Calculated properties

Calculations on a surface Ru atom (bonded to 9 Ru, and to Xe of the adsorbate; 1.2 Å below the adsorbate-free surface's top heavy atom) beside reacted XeF2 (split into Xe (on Ru) and 2 × F (on Ru)) on Ru(0001), with a quarter layer of O in hcp hollows (2×2) (coverage 0.99 per nm²) with RPBE ΔSCF on r2SCAN+rVV10 geometries (remark: its lab check passed, but had no case like this; other products may be lower) yield a core-level Ru 3d5/2 binding energy (from the Fermi level, calibrated to one measured line) of 279.59 eV and a core-level Ru 3d5/2 binding-energy shift (relative to the substrate's own line) of -0.41 eV.